DFT results

Q: What does PBE give for an atomically thin sheet of HfSeTe?
A: The conduction band minimum below the vacuum level is 4.9 eV.

Q: What does r2SCAN give for a sheet of Ga2TeSe (+2% uniaxial strain along a shortest lattice vector, other dimensions held) (remark: doubtful)?
A: The conduction band minimum below the vacuum level is 4.4 eV.

Task: estimate the HSE06@PBE result for an atomically thin sheet of InS (+3% uniaxial strain along a shortest lattice vector).
Answer: conduction band minimum below the vacuum level 4.3 eV

Task: estimate the r2SCAN result for an atomically thin sheet of KF.
Answer: conduction band minimum below the vacuum level 0.4 eV

Task: estimate the WC result for an atomically thin sheet of InSbSeTe2 (remark: doubtful).
Answer: conduction band minimum below the vacuum level 4.9 eV

Task: estimate the revPBE result for an atomically thin sheet of AsSbSeTe2 (remark: doubtful).
Answer: conduction band minimum below the vacuum level 4.2 eV

Task: estimate the PW91 result for an atomically thin sheet of BiKCl4.
Answer: conduction band minimum below the vacuum level 4.9 eV

Task: estimate the r2SCAN result for a sheet of Mo2Te3S (+2.4% biaxial strain in its plane) (remark: doubtful).
Answer: conduction band minimum below the vacuum level 4.1 eV

Task: estimate the HSE06@PBE result for an atomically thin sheet of SbI3 (+1.6% biaxial strain in its plane).
Answer: conduction band minimum below the vacuum level 3.8 eV

Q: What does rev-vdW-DF2 give for a sheet of BO2N (-1% uniaxial strain in its plane, at right angles to a shortest lattice vector) (remark: doubtful)?
A: The conduction band minimum below the vacuum level is 7.5 eV.

Task: estimate the RPBE+SOC result for an atomically thin sheet of ZrHf3Se8 (+0.75% biaxial strain in its plane).
Answer: conduction band minimum below the vacuum level 4.9 eV

Task: estimate the PBE result for an atomically thin sheet of Ge2Sc2S5.
Answer: conduction band minimum below the vacuum level 5.0 eV